Calculated properties

Task: estimate the HSE06 on r2SCAN geometries result for Si-doped ZnO (P63mc, 2.08% of Zn sites substituted, 8.8×10²⁰ cm⁻³) (neutral dopants in a periodic supercell, undoped r2SCAN lattice parameters, without SOC) (remark: not checked against measurements).
Answer: folding-corrected band slope dE/dk at the Fermi surface relative to the undoped band's 1.02, spectral weight of the band crossing EF after unfolding 97 %, site-projected band weight on Si (Fermi surface) 0.5 % and projected weight of the undoped band on the atom to be replaced, at the Fermi surface 0.9 %

Task: estimate the LAK on r2SCAN geometries result for C2/m β-Ga2O3 with 4.17% Ce-for-Ga substitution (1.6×10²¹ dopants per cm³) (neutral dopant in a periodic supercell, site coordinated by 6 O, undoped r2SCAN lattice parameters, Cs site symmetry, without SOC) (remark: not checked against measurements; dopant states pin the Fermi level, so the carrier count is an estimate).
Answer: band velocity relative to the undoped band's (corrected for the array's band folding, conduction band, at the level that 0.5 electrons per dopant would reach) 0.99, spectral weight kept by the unfolded band (conduction band, at the level that 0.5 electrons per dopant would reach) 91 %, share of the band on Ce (conduction band, at the level that 0.5 electrons per dopant would reach) 1.7 % and share of the band on the replaced atom before doping (conduction band, at the level that 0.5 electrons per dopant would reach) 2.2 %

Q: What does HSE06 on r2SCAN geometries give for R3m InGaZnO4 with 25% of the Ga atoms replaced by Zr (3.1×10²¹ cm⁻³) (crystal with separate Ga and Zn layers, neutral dopants in a periodic supercell, undoped r2SCAN lattice parameters, without SOC) (remark: not checked against measurements)?
A: The folding-corrected band slope dE/dk at the Fermi surface relative to the undoped band's is 1.07, the spectral weight of the band crossing EF after unfolding is 90 %, the site-projected band weight on Zr (Fermi surface) is 1.7 % and the projected weight of the undoped band on the atom to be replaced, at the Fermi surface is 4.3 %.

Q: What does HSE06 on r2SCAN geometries give for SnO2 (P42/mnm) doped on the Sn site at an atomic ratio Pb/(Pb+Sn) of 6.25% (1.7×10²¹ cm⁻³) (neutral dopants in a periodic supercell, undoped r2SCAN lattice parameters, without SOC) (remark: not checked against measurements)?
A: The v_doped/v_undoped (conduction band velocity, supercell folding corrected, at the filling level for one electron per dopant) is 0.95, the unfolded conduction-band spectral weight at the Fermi level expected for one electron per dopant is 77 %, the projection of the conduction band onto Pb atoms at the Fermi energy for one electron per dopant atom is 20 % and the site-projected conduction-band weight (replaced atom, before doping, at the level reached with one electron per dopant) is 3.3 %.

Q: What does HSE06 on r2SCAN geometries give for 4H-SiC (P63mc) with In on 6.25% of the C sites (3.0×10²¹ cm⁻³) (periodic array of neutral dopants, site beside 4 Si (hexagonal), at the undoped r2SCAN lattice, site symmetry 3m, no spin-orbit coupling) (remark: not checked against measurements; another form is close in energy, and other methods may prefer it)?
A: The band velocity relative to the undoped band's (corrected for the array's band folding, valence band, at the level that one hole per dopant would reach) is 0.74, the unfolded valence-band spectral weight retained at the filling level for one hole per dopant atom is 64 %, the share of the band on In (valence band, at the level that one hole per dopant would reach) is 0.3 % and the share of the band on the replaced atom before doping (valence band, at the level that one hole per dopant would reach) is 4.6 %.

Task: estimate the HSE06 on r2SCAN geometries result for bismuth-doped 3C-SiC (F-43m) with [Bi_Si] = 7.6×10²⁰ cm⁻³ (1.56% of that sublattice) (neutral dopants in a periodic supercell, undoped r2SCAN lattice parameters, without SOC) (remark: not checked against measurements).
Answer: folding-corrected band slope dE/dk at the Fermi surface relative to the undoped band's 1, spectral weight of the band crossing EF after unfolding 99 %, site-projected band weight on Bi (Fermi surface) 2.8 % and projected weight of the undoped band on the atom to be replaced, at the Fermi surface 1.1 %

Q: What does r2SCAN give for Si3Ge:In (P-4m2, 12.5% of Ge sites, [In] = 1.5×10²¹ cm⁻³) (ordered alloy, neutral dopants in a periodic supercell, undoped r2SCAN lattice parameters, without SOC) (remark: not checked against measurements; the mass is rough, as the band is strongly mixed)?
A: The folding-corrected band slope dE/dk at the Fermi surface relative to the undoped band's is 0.98.

Task: estimate the r2SCAN result for R3m InGaZnO4 with 11.1% of the Ga atoms replaced by Al (1.4×10²¹ cm⁻³) (crystal with separate Ga and Zn layers, neutral dopants in a periodic supercell, undoped r2SCAN lattice parameters, without SOC) (remark: not checked against measurements).
Answer: v_doped/v_undoped (conduction band velocity, supercell folding corrected, at the filling level for one electron per dopant) 0.99, unfolded conduction-band spectral weight at the Fermi level expected for one electron per dopant 99 %, projection of the conduction band onto Al atoms at the Fermi energy for one electron per dopant atom 0.6 % and site-projected conduction-band weight (replaced atom, before doping, at the level reached with one electron per dopant) 1.8 %